First-principles data

MgCaBaBr$_6$ (P$\bar{3}$1c) | r²SCAN+rVV10 | in-plane electron effective mass m*$_{ab}$: 0.40 m_0 | m$_e$*[001]: 0.45 m_0
YBaBS$_4$ (P2$_1$/m) | DFT (r2SCAN) | electron DOS effective mass: 1.2 m_0 | effective density of states in the conduction band at 300 K: 3.5e+19 cm^-3 | energy separation between the two lowest conduction bands: 0.88 eV | hole eff. mass: 0.92 m_0 | m$_h$* (DOS): 1.6 m_0 | N$_v$ at 300 K: 5e+19 cm^-3
C$_{12}$H$_{17}$NO$_4$ (C2/c) | r²SCAN+rVV10 | elastic stiffness constant C$_{11}$: 18.1 GPa | elastic stiffness constant C$_{12}$: 8.9 GPa | elastic stiffness constant C$_{13}$: 5.8 GPa | elastic stiffness constant C$_{22}$: 26.8 GPa | elastic stiffness constant C$_{23}$: 33.6 GPa | elastic stiffness constant C$_{33}$: 99.0 GPa
ordered Hf$_{0.75}$Ti$_{0.25}$Fe (P4/mmm) | DFT (r2SCAN) | real part of the relative permittivity at 633 nm: 10 | imaginary part of the dielectric function at 633 nm: 23
Co$_5$Sc$_{12}$Te (Immm) | DFT (r2SCAN) | density of states at the Fermi energy including spin-orbit interaction: 0.44 per eV per atom
DyNiBi (F-43m) | DFT (r2SCAN) | Bi 6p PDOS per atom integrated over occupied states: 3.7 | occupied Bi 6p band center relative to the valence band maximum: -3.25 eV
ScFeNiSi2 (I-4m2) | DFT (r2SCAN) | largest sphere-integrated spin magnetic moment: 1.57 μ_B
BiAlO3 (R-3c) | r²SCAN shifted to the HSE06 gap+SOC | threshold energy for direct absorption of 1 per micrometer: 3.15 eV | computed absorption onset relative to the band gap: 0.10 eV | threshold energy for direct absorption of 10 per micrometer: 3.22 eV | direct absorption coefficient at 589 nm: 0.00 per μm | maximum theoretical PV efficiency for a 0.5-micrometer-thick absorber (direct absorption only): 3.0 %
Mn$_{21}$Cr$_2$C$_6$ (P1) | DFT (r2SCAN) | shortest Mn–C distance: 2.05 Å | Mn–Mn nearest-neighbor distance: 2.41 Å | shortest Cr–Mn distance: 2.44 Å
SnTi$_4$SiN$_2$ (P$\bar{6}$m2) | DFT (r2SCAN) | shortest Ti–N distance: 2.09 Å | shortest Ti–Si distance: 2.66 Å | shortest Ti–Sn distance: 2.91 Å
InCoAgF$_6$ (P$\bar{3}$1c) | r²SCAN+U | Co magnetic moment: 2.65 μ_B
PdCaP$_2$O$_7$ (Imma) | DFT (r2SCAN) | K$_0$: 80 GPa
La4YTe5 (I4/m) | r²SCAN+rVV10 | density of states at the Fermi energy: 0.68 per eV per atom
GaCoSe$_3$ (Pnma) | DFT (r2SCAN) | avg. Bader vol. (Co): 10.7 Å3 | avg. Bader vol. (Ga): 14.6 Å3 | avg. Bader vol. (Se): 28.4 Å3
NH$_4$MnF$_3$ (Pnma) | r²SCAN+U | mean Bader effective charge Q$_B$ of N: -1.18 e | mean Bader effective charge Q$_B$ of H: 0.51 e | mean Bader effective charge Q$_B$ of Mn: 1.65 e | mean Bader effective charge Q$_B$ of F: -0.83 e
SnAgYSr (F$\bar{4}$3m) | DFT (r2SCAN) | reflection dip wavelength λ$_{dip}$: 680 nm | dip reflectivity R$_{dip}$: 46 %